Computed values

When the (001) surface of Sc2Mg2Co (I4/mmm) is calculated with DFT-r2SCAN, the electron work function is 3.16 eV.
We ran DFT-r2SCAN on the Ca2Pd3Au4(0 0 1) surface (Fmmm) and found that its electron work function is 4.47 eV.
When the B2 ScRu(2 1 1) surface (Pm-3m) is calculated with DFT-r2SCAN, the electron work function is 3.71 eV.
When the Fe5Ni3(2 2 1) surface (Cmmm) is calculated with DFT-r2SCAN, the electron work function is 4.79 eV.
We ran DFT-r2SCAN on the HfMoTc(1 3 1) surface (Cmcm) and found that its electron work function is 4.40 eV.
We ran DFT-r2SCAN on the FeRh4Si2(1 0 2) surface (Pnma) and found that its electron work function is 4.57 eV.
We ran DFT-r2SCAN on the (110) surface of CoPdGe2 (Pmc21) and found that its electron work function is 4.65 eV.
We ran DFT-r2SCAN on the Hf2Sb2H(2 0 -1) surface (C2/m) and found that its electron work function is 4.17 eV.